r2SCAN ΔSCF on r2SCAN+rVV10 geometries gives a surface Ir atom (bonded to 9 Ir, and to O of the adsorbate; 1.2 Å below the adsorbate-free surface's top heavy atom) beside intact adsorbed O3 on Ir(111), with a quarter layer of O in fcc hollows (2×2) (coverage 0.98 per nm²) (remark: at best metastable, as a reacted form is lower) a core-level Ir 4f7/2 binding energy (from the Fermi level, calibrated to one measured line) of 60.78 eV, a core-level Ir 4f7/2 binding-energy shift (relative to the substrate's own line) of -0.03 eV, an initial-state part of the Ir 4f7/2 shift (relative to the substrate's own line) of -0.10 eV and a final-state (screening) part of the Ir 4f7/2 shift (relative to the substrate's own line) of 0.07 eV.